DFT results

r²SCAN gives La2HfZrP4 (space group P2/m) an interband part of Im ε(ω) at a photon energy of 0.5 eV of 14, an interband part of Im ε(ω) at a photon energy of 0.75 eV of 10, an interband part of Im ε(ω) at a photon energy of 1 eV of 6.3, an interband part of Im ε(ω) at a photon energy of 1.25 eV of 5.8, an interband part of Im ε(ω) at a photon energy of 1.5 eV of 5.1 and an interband part of Im ε(ω) at a photon energy of 2 eV of 6.9.

r²SCAN+rVV10 predicts that C₁₂H₁₆Cl₂CuN₄O₂ (space group P1̄, triclinic) has a hole mass mh at 15° off the b-axis of 8.5 m_0 and a valence-band hole effective mass at an angle of 16° to the reciprocal axis a* of 14 m_0.

r²SCAN predicts that Ba2Cu6GaSi (space group R-3m) has a density of states at the Fermi energy of 0.45 per eV per atom.

r²SCAN gives Ca₂YMg (space group P4mm, tetragonal) a magnetization M of 0.00 Bohr magnetons per atom.

HSE06 gives HgCrIO₆ (space group P312, trigonal) a calculated minimum direct band gap of 2.03 eV and a bandgap calculated with spin–orbit coupling (SOC) of 1.90 eV.

r²SCAN gives Sr₂Ir₃PdSn₄ (space group P4̄m2, tetragonal) a volume-normalized absorption cross section of a small nanosphere in water (400–700 nm) of 28 μm²/μm³ and a volume-normalized absorption cross section of a small nanosphere in water (700–1350 nm) of 5.7 μm²/μm³.

HSE06 predicts that Li₂CrP₂O₇ (space group P2₁, monoclinic) has a highest Cr on-site moment magnitude within atom-centered spheres of 3.11 μ_B.

r²SCAN gives YNiSn₂ (space group Pnma, orthorhombic) an average net Bader charge per Y atom of 1.63 e, an average net Bader charge per Ni atom of -0.75 e and an average net Bader charge per Sn atom of -0.44 e.